First-principles data

Within LAK on r2SCAN geometries, a Ga atom (bonded to 4 O; 3.79 Å from the defect) at interstitial H (charge -1; as a hydroxyl; nearest metals Zn at 2.5 Å, In at 2.7 Å, In at 2.7 Å, Zn at 3.1 Å and In at 3.3 Å) in amorphous InGaZnO4 of low density (5.24 g/cm³) (remark: such values missed their lab check; a learned potential made the glass; it may ionize in a larger cell; metals trap two of the electrons, and in HSE06 such forms are almost never as stable as charge +1; includes a lasting rearrangement of the glass) is found to have a C_Q(⁷¹Ga) of 20.2 MHz.